Calculated properties

vacant oxygen site near the boundary between (001)-oriented SnO and its amorphous Al2O3 overlayer, 7.6 Å inside the SnO layer from interface no. 2, 4-fold Sn coordination by r2SCAN+rVV10 (remark: one site in one model; one charge is only metastable; not converged with the cell's size; the same calculation in HSE06 missed its lab check) → thermodynamic charge-state transition energy (+2/+1) from the valence band top of SnO -0.44 eV
gaseous NbCl4(OtBu), name: (tert-butoxo)tetrachloroniobium by G0W0@ωB97X-D3(BJ)//ωB97X-D3(BJ) (remark: not checked against measurements) → binding energy of occupied level 1, counted from the highest, with levels of like energy grouped 10.5 eV, binding energy of occupied level 2, counted from the highest, with levels of like energy grouped 11.0 eV, binding energy of occupied level 3, counted from the highest, with levels of like energy grouped 11.2 eV, binding energy of occupied level 4, counted from the highest, with levels of like energy grouped 11.3 eV, binding energy of occupied level 5, counted from the highest, with levels of like energy grouped 11.6 eV, binding energy of occupied level 6, counted from the highest, with levels of like energy grouped 12.3 eV
Cl diffusion along the Σ11 (113)[1-10] symmetric tilt grain boundary in fcc Au by DFT-r2SCAN (remark: this method missed its lab check) → segregation energy from the energetically most favorable site in bulk gold (negative if exothermic) -0.39 eV
hydroxylated (0001) surface of α-Al2O3 with OH coverages of 5.1 nm⁻² (terminal) and 5.1 nm⁻² (bridging), C atom (in C9H24HfN3; bonded to 2 H, N and C; one of 3 alike) of the adsorbed product of the step O-H* + Hf(NEtMe)4 → O-Hf(NEtMe)3* + HNEtMe, adsorbate coverage of 0.73 per nm² by HSE06 ΔSCF on r2SCAN+rVV10 geometries (remark: not checked against measurements; the product may have lower forms) → C 1s CLS relative to C bonded to 2 H, one N and one C in an isolated Hf(NEtMe)4 molecule -0.39 eV
H-passivated Ge(111) slab, one H per top Ge atom, with 3.2 H per square nanometre adsorbed on it, cell area 1.25 nm² by rev-vdW-DF2//r2SCAN+rVV10 (remark: a rebuilt layer, which a real surface needn't reach; r2SCAN+rVV10 missed its lab check on level shifts) → vacuum-level shift ΔE_vac from the unmodified surface, with the slab-interior potential as reference -0.03 eV
aqueous Ge–O cleavage reaction between F⁻ and Ge(OH)3-OSiH3 (a molecular model of the oxide of SiGe), no further explicit waters, etchant at 1 mol/L, associative path by ωB97M-V/SMD//B3LYP-D4 (remark: this method missed its lab check; with so few waters the barrier may be far off) → Δ‡G at 25 °C (greatest increase from the reactants or any preceding local minimum) 72.5 kJ mol⁻¹, log10 of the Eyring rate constant per bond (s⁻¹) at 25 °C and 1 M etchant 0.1
initially clean Mo(110) with 28.6 H atoms added per nm², recoil ejection of MoH2 from the surface, kick along the outward normal to the group MoH2 as a whole, which has 6 Mo-Mo and 5 Mo-H bonds to the surface and whose Mo lies 1.59 Å below the highest atom, 0.84 nm² cell at 0 K, one trajectory after a recoil of 6.639 eV, the departing fragment being the kicked atoms with any ligands that hung on them, less any that have broken away by r2SCAN molecular dynamics → fragment rise at 193.99 fs 3.51 Å
the aqueous cleavage of the Si-F bond of Si(OH)3-F by water, 1 further explicit water, in pure water, associative path by ωB97M-V/SMD//B3LYP-D4 (remark: this method missed its lab check) → Δ‡G at 25 °C (greatest increase from the reactants or any preceding local minimum) 95.4 kJ mol⁻¹, log10 of the Eyring rate constant per bond (s⁻¹) in pure water at 25 °C -3.9